Simulation summary

According to rev-vdW-DF2, breakdown of RuCl(CO) already adsorbed on ruthenium (0001) into RuCl* and CO* (remark: this method missed its lab check) has an activation barrier relative to the adsorbed reactant of 0.49 eV. At the RPBE//rev-vdW-DF2 level, the reaction Ir(EtCp)(chd)* → Ir(EtCp)* + chd* on Ir(111) precovered with 1.2 (EtCp) per nm² (1.61 nm² cell, chd: 1,3-cyclohexadiene) (remark: the reactant is unbound in this method, so this means little) shows an activation barrier relative to the adsorbed reactant of 3.58 eV. According to optB88-vdW//rev-vdW-DF2, the reaction Rh(cod)* → Rh(cyclo[CH2CH2CHCHCH2CHCHCH])* + H* on Rh(111) (cod: 1,5-cyclooctadiene) (remark: the same calculation in rev-vdW-DF2 missed its lab check) has an activation barrier relative to the adsorbed reactant of 1.06 eV. At the rev-vdW-DF2 level, breakdown of Mo(CO)₅ already adsorbed on molybdenum (321) into Mo(CO)₄* and CO* (remark: this method missed its lab check; the barrier may be too low, as DFT didn't follow the whole path) shows an activation barrier relative to the adsorbed reactant of 0.18 eV. According to rev-vdW-DF2, AlH(CH₃)₂I* ⟶ AlH(CH₃)₂* + I* at the Al-terminated (110) facet of γ-phase TiAl (remark: this method missed its lab check; an adsorbate has partly split; only an estimate, as no saddle converged) has an activation barrier relative to the adsorbed reactant of 0.23 eV. According to rev-vdW-DF2, the reaction CH2N* → CH2* + N* on Si-terminated C54-TiSi2(111) (remark: this method missed its lab check) has an activation barrier relative to the adsorbed reactant of 0.84 eV. At the optB88-vdW//rev-vdW-DF2 level, the decomposition of chemisorbed or physisorbed SiI₃CH₂CHCH₂ to surface-bound SiI₂CH₂CHCH₂ and I on Ni/Si-terminated NiSi(111) (remark: the same calculation in rev-vdW-DF2 missed its lab check) shows an activation barrier relative to the adsorbed reactant of 0.41 eV and an ETS − E(gas-phase reactant) of -1.59 eV. At the optB88-vdW//rev-vdW-DF2 level, Ta(NH)I₅(ads) → TaI₅(ads) + NH(ads) on ε-TaN(101̄1) (N termination) (remark: the same calculation in rev-vdW-DF2 missed its lab check; a pose with a barely broken bond is lower; the path may rise further; the barrier may be far too high, as the path may not begin at the reactant's lowest pose; only an estimate, as no saddle converged; a reactant or product has no intact minimum) shows an activation barrier relative to the adsorbed reactant of 0.22 eV. According to rev-vdW-DF2, the decomposition of chemisorbed or physisorbed CH₂CH to surface-bound C₂H₂ and H on Al/Rh-terminated RhAl(110) (remark: this method missed its lab check) has an activation barrier relative to the adsorbed reactant of 0.69 eV. According to r2SCAN+rVV10//rev-vdW-DF2, CH₂CO(ads) → CH₂(ads) + CO(ads) on δ-Ni₂Si(100) with Ni termination, axes b < a < c (remark: the same calculation in rev-vdW-DF2 missed its lab check) has an activation barrier relative to the adsorbed reactant of 0.17 eV and an ETS − E(gas-phase reactant) of -1.48 eV.